Calculated properties

| Formula | Case | Method | Remark | Result |
|---|---|---|---|---|
| interfacial H at coincident Rh(111)/w-AlN(000-1) (N-terminated) | 1 solute per 0.75 nm², 4:3 surface unit cell match, twist angle 30°, AlN strain -0.1% and -0.1% | PBEsol | the same calculation in r2SCAN missed its lab check; an idealized interface, with no sites tried inside the AlN; includes a transfer of charge that parted faces wouldn't have | Rice-Wang change in the work of separation per solute atom (negative if embrittling) (solute on the AlN fracture surface) -2.96 eV |
| am-Ga₂O₃ | O atom (bonded to 3 Ga at 1.81 to 1.94 Å) (the higher in coupling of 2 such), quenched structure 1, no defects | HSE06 on r2SCAN geometries | such values missed their lab check; a learned potential made the glass | quadrupole coupling C_Q of ¹⁷O 5.97 MHz |
| amorphous InGaZnO_x (In/Ga/Zn molar ratio 1/3/2) | Ga atom (bonded to 4 O at 1.79 to 1.93 Å), quenched structure 2, no defects | LAK on r2SCAN geometries | such values missed their lab check; a learned potential made the glass | quadrupole coupling C_Q of ⁷¹Ga -22.2 MHz |
| W(110) with 3.5 Br/nm² on the terrace | etch step *WBr2 + *Br → WBr3(g) (the W is an adatom, and takes Br from the terrace), 1.13 nm² surface cell | RPBE//r2SCAN+rVV10 | not checked against measurements | reaction energy (to the adsorbed products, before desorption) 0.57 eV |